Computed values

PbTiO4 in Cmmm was studied in r2SCAN+rVV10, where its ΔHf equals -2.2 eV/atom. hexagonal ScV7O19 in P63mc, #186 was studied in r2SCAN, where its ΔHf equals -2.6 eV/atom. Within r2SCAN, hexagonal BaCuAu in P63/mmc, #194 is found to have a ΔHf of -0.5 eV/atom. orthorhombic Mo2NiPt in Pmma, #51 was studied in r2SCAN, where its ΔHf equals -0.1 eV/atom. Within r2SCAN+rVV10, orthorhombic Ag2Te in P212121, #19 is found to have a ΔHf of -0.1 eV/atom. Experimentally, Ag2Te (P21/c) has a formation enthalpy of -0.124 eV/atom (298.15 K). Within r2SCAN+rVV10, rhombohedral Sb2S3 in R-3m, #166 is found to have a ΔHf of -0.2 eV/atom. Experiment gives Sb2S3 (amorphous, orange) a formation enthalpy of -36 kcal/mol, or -0.312 eV/atom (298 K). orthorhombic ScMgGeAs in Cmcm, #63 was studied in r2SCAN, where its ΔHf equals -0.7 eV/atom. hexagonal Ti2WC2N in P63/mmc, #194 was studied in r2SCAN, where its ΔHf equals -1.0 eV/atom.